Relaxed structures from a DFT study of these cases:
- a bilayer of MoSSe (S-Mo-Se from the bottom) on MoSSe (Se-Mo-S from the bottom) in AbA BcB stacking; under a vertical pressure of 2 GPa, sites lettered from the bottom, anions in capitals
- a bilayer of MoSSe (S-Mo-Se from the bottom) on MoSSe (Se-Mo-S from the bottom) midway between AbA BcB and AbA CaC stacking; under a vertical pressure of 2 GPa, sites lettered from the bottom, anions in capitals
- a bilayer of MoSSe (S-Mo-Se from the bottom) on MoSSe (Se-Mo-S from the bottom) in AbA AbA stacking; under a vertical pressure of 2 GPa, sites lettered from the bottom, anions in capitals
- a bilayer of MoSSe (S-Mo-Se from the bottom) on MoSSe (Se-Mo-S from the bottom) sliding from AbA BcB to AbA CaC stacking; under a vertical pressure of 2 GPa, sites lettered from the bottom, anions in capitals
- a bilayer of MoSSe (S-Mo-Se from the bottom) on MoSSe (Se-Mo-S from the bottom) with its upper layer shifted 1/6 of the cell's long diagonal from AbA AbA stacking; under a vertical pressure of 2 GPa, sites lettered from the bottom, anions in capitals
- a bilayer of MoSSe (S-Mo-Se from the bottom) on MoSSe (Se-Mo-S from the bottom) with its upper layer shifted 5/12 of the cell's long diagonal from AbA AbA stacking; under a vertical pressure of 2 GPa, sites lettered from the bottom, anions in capitals

They can include metastable forms, forms that only their symmetry keeps from distorting, and reference structures, such as a clean host or a free molecule. Many lattices were held, and may come from another functional.

A free-standing sheet (2 Mo, 2 S and 2 Se atoms), relaxed in r2SCAN+rVV10 under a vertical pressure of 2 GPa:
6
Lattice="2.802 -1.6178 0 2.802 1.6178 0 0 0 24" pbc="T T F"
Se 0 0 7.067
Mo 1.868 0 8.756
S 0 0 10.276
S 0 0 13.724
Mo 1.868 0 15.244
Se 0 0 16.933

A free-standing sheet (2 Mo, 2 S and 2 Se atoms), relaxed in r2SCAN+rVV10 with the layers' lateral shift held under a vertical pressure of 2 GPa:
6
Lattice="2.802 -1.6178 0 2.802 1.6178 0 0 0 24" pbc="T T F"
Se 0.005 0 7.194
Mo 1.869 0 8.882
S 5.598 0 10.402
S 0.94 0 13.598
Mo 2.801 0 15.118
Se 0.929 0 16.806

A free-standing sheet (2 Mo, 2 S and 2 Se atoms), relaxed in r2SCAN+rVV10 under a vertical pressure of 2 GPa:
6
Lattice="2.802 -1.6178 0 2.802 1.6178 0 0 0 24" pbc="T T F"
Se 0 0 7.361
Mo 1.868 0 9.048
S 0 0 10.569
S 1.868 0 13.431
Mo 3.736 0 14.951
Se 1.868 0 16.639

A free-standing sheet (2 Mo, 2 S and 2 Se atoms), relaxed in r2SCAN+rVV10 with the layers' lateral shift held under a vertical pressure of 2 GPa:
6
Lattice="2.802 -1.6178 0 2.802 1.6178 0 0 0 24" pbc="T T F"
Se 5.602 0 7.335
Mo 1.868 0 9.022
S 0.002 0 10.543
S 2.333 0 13.458
Mo 4.204 0 14.977
Se 2.337 0 16.665

A free-standing sheet (2 Mo, 2 S and 2 Se atoms), relaxed in r2SCAN+rVV10 with the layers' lateral shift held under a vertical pressure of 2 GPa:
6
Lattice="2.802 -1.6178 0 2.802 1.6178 0 0 0 24" pbc="T T F"
Se -0.001 0 7.311
Mo 1.868 0 8.999
S 0 0 10.519
S 2.802 0 13.481
Mo 4.67 0 15.001
Se 2.802 0 16.689

A free-standing sheet (2 Mo, 2 S and 2 Se atoms), relaxed in rev-vdW-DF2 under a vertical pressure of 2 GPa:
6
Lattice="2.7953 -1.6139 0 2.7953 1.6139 0 0 0 24" pbc="T T F"
Se 0 0 7.067
Mo 1.864 0 8.773
S 0 0 10.305
S 0 0 13.695
Mo 1.864 0 15.227
Se 0 0 16.933

A free-standing sheet (2 Mo, 2 S and 2 Se atoms), relaxed in rev-vdW-DF2 with the layers' lateral shift held under a vertical pressure of 2 GPa:
6
Lattice="2.7953 -1.6139 0 2.7953 1.6139 0 0 0 24" pbc="T T F"
Se 0.006 0 7.192
Mo 1.864 0 8.898
S 5.584 0 10.431
S 0.938 0 13.569
Mo 2.795 0 15.102
Se 0.926 0 16.808

A free-standing sheet (2 Mo, 2 S and 2 Se atoms), relaxed in rev-vdW-DF2 under a vertical pressure of 2 GPa:
6
Lattice="2.7953 -1.6139 0 2.7953 1.6139 0 0 0 24" pbc="T T F"
Se 0 0 7.37
Mo 1.864 0 9.075
S 0 0 10.608
S 1.864 0 13.393
Mo 3.727 0 14.924
Se 1.864 0 16.631

A free-standing sheet (2 Mo, 2 S and 2 Se atoms), relaxed in rev-vdW-DF2 with the layers' lateral shift held under a vertical pressure of 2 GPa:
6
Lattice="2.7953 -1.6139 0 2.7953 1.6139 0 0 0 24" pbc="T T F"
Se 5.588 0 7.341
Mo 1.864 0 9.046
S 0.003 0 10.579
S 2.327 0 13.421
Mo 4.193 0 14.953
Se 2.331 0 16.659

A free-standing sheet (2 Mo, 2 S and 2 Se atoms), relaxed in rev-vdW-DF2 with the layers' lateral shift held under a vertical pressure of 2 GPa:
6
Lattice="2.7953 -1.6139 0 2.7953 1.6139 0 0 0 24" pbc="T T F"
Se 5.59 0 7.317
Mo 1.864 0 9.022
S 0.001 0 10.555
S 2.796 0 13.445
Mo 4.659 0 14.978
Se 2.795 0 16.683

A free-standing sheet (2 Mo, 2 S and 2 Se atoms), relaxed in optB86b-vdW under a vertical pressure of 2 GPa:
6
Lattice="2.7932 -1.6127 0 2.7932 1.6127 0 0 0 24" pbc="T T F"
Se 0 0 7.063
Mo 1.862 0 8.769
S 0 0 10.302
S 0 0 13.698
Mo 1.862 0 15.231
Se 0 0 16.937

A free-standing sheet (2 Mo, 2 S and 2 Se atoms), relaxed in optB86b-vdW with the layers' lateral shift held under a vertical pressure of 2 GPa:
6
Lattice="2.7932 -1.6127 0 2.7932 1.6127 0 0 0 24" pbc="T T F"
Se 0.006 0 7.187
Mo 1.863 0 8.893
S 5.58 0 10.426
S 0.937 0 13.574
Mo 2.793 0 15.107
Se 0.926 0 16.813

A free-standing sheet (2 Mo, 2 S and 2 Se atoms), relaxed in optB86b-vdW under a vertical pressure of 2 GPa:
6
Lattice="2.7932 -1.6127 0 2.7932 1.6127 0 0 0 24" pbc="T T F"
Se 0 0 7.363
Mo 1.862 0 9.068
S 0 0 10.602
S 1.862 0 13.399
Mo 3.724 0 14.931
Se 1.862 0 16.638

A free-standing sheet (2 Mo, 2 S and 2 Se atoms), relaxed in optB86b-vdW with the layers' lateral shift held under a vertical pressure of 2 GPa:
6
Lattice="2.7932 -1.6127 0 2.7932 1.6127 0 0 0 24" pbc="T T F"
Se 5.584 0 7.333
Mo 1.862 0 9.039
S 0.003 0 10.572
S 2.326 0 13.428
Mo 4.19 0 14.961
Se 2.329 0 16.667

A free-standing sheet (2 Mo, 2 S and 2 Se atoms), relaxed in optB86b-vdW with the layers' lateral shift held under a vertical pressure of 2 GPa:
6
Lattice="2.7932 -1.6127 0 2.7932 1.6127 0 0 0 24" pbc="T T F"
Se 5.586 0 7.31
Mo 1.862 0 9.016
S 0.001 0 10.549
S 2.794 0 13.451
Mo 4.656 0 14.984
Se 2.792 0 16.69

A free-standing sheet (2 Mo, 2 S and 2 Se atoms), relaxed in LDA under a vertical pressure of 2 GPa:
6
Lattice="2.7553 -1.5908 0 2.7553 1.5908 0 0 0 24" pbc="T T F"
Se 0 0 7.111
Mo 1.837 0 8.801
S 0 0 10.32
S 0 0 13.68
Mo 1.837 0 15.199
Se 0 0 16.889

A free-standing sheet (2 Mo, 2 S and 2 Se atoms), relaxed in LDA with the layers' lateral shift held under a vertical pressure of 2 GPa:
6
Lattice="2.7553 -1.5908 0 2.7553 1.5908 0 0 0 24" pbc="T T F"
Se 0.006 0 7.25
Mo 1.837 0 8.941
S 5.505 0 10.459
S 0.924 0 13.541
Mo 2.755 0 15.059
Se 0.913 0 16.75

A free-standing sheet (2 Mo, 2 S and 2 Se atoms), relaxed in LDA under a vertical pressure of 2 GPa:
6
Lattice="2.7553 -1.5908 0 2.7553 1.5908 0 0 0 24" pbc="T T F"
Se 0 0 7.455
Mo 1.837 0 9.144
S 0 0 10.665
S 1.837 0 13.336
Mo 3.674 0 14.855
Se 1.837 0 16.546

A free-standing sheet (2 Mo, 2 S and 2 Se atoms), relaxed in LDA with the layers' lateral shift held under a vertical pressure of 2 GPa:
6
Lattice="2.7553 -1.5908 0 2.7553 1.5908 0 0 0 24" pbc="T T F"
Se 5.507 0 7.423
Mo 1.837 0 9.112
S 0.003 0 10.632
S 2.294 0 13.368
Mo 4.133 0 14.887
Se 2.298 0 16.578

A free-standing sheet (2 Mo, 2 S and 2 Se atoms), relaxed in LDA with the layers' lateral shift held under a vertical pressure of 2 GPa:
6
Lattice="2.7553 -1.5908 0 2.7553 1.5908 0 0 0 24" pbc="T T F"
Se 5.51 0 7.396
Mo 1.837 0 9.086
S 0.001 0 10.605
S 2.756 0 13.395
Mo 4.592 0 14.914
Se 2.754 0 16.604

A free-standing sheet (2 Mo, 2 S and 2 Se atoms), relaxed in r2SCAN+rVV10 with the layers' lateral shift held under a vertical pressure of 2 GPa:
6
Lattice="2.802 -1.6178 0 2.802 1.6178 0 0 0 24" pbc="T T F"
Se 2.802 1.612 7.266
Mo 1.868 -0.001 8.954
S 2.802 -1.611 10.474
S 2.802 0.398 13.526
Mo 4.67 0.405 15.046
Se 2.802 0.411 16.734
